r2SCAN with HSE06 band edges run on Y₅Ge₃ contact on 4H-SiC(0001) (remark: this method failed its lab check) finished: electron injection barrier = 1.13 eV, hole injection barrier = 2.00 eV
r2SCAN+rVV10 with HSE06 band edges run on P-3m1 Ni2In3(10-10) on I-42d ZnSnAs2(110) (remark: this method failed a lab check: a barrier's change between two metals on one substrate) finished: electron injection barrier = 0.31 eV, hole injection barrier = 0.34 eV
HSE06+SOC run on junction between Mg₀.₅₆₂₅Zn₀.₄₃₇₅Se and In₀.₃₇₅Al₀.₁₈₇₅Ga₀.₄₃₇₅As, strained to InP (110) (remark: this method failed a lab check: barrier for electrons) finished: CBM of In0.375Al0.1875Ga0.4375As relative to Mg0.5625Zn0.4375Se = -0.489 eV
r2SCAN+rVV10 with HSE06 band edges run on hexagonal Si₃N₄(0001) with a face-centered cubic Pt(111) overlayer (remark: this method failed a lab check: a barrier's change between two metals on one substrate) finished: electron injection barrier = 4.65 eV, hole injection barrier = 1.14 eV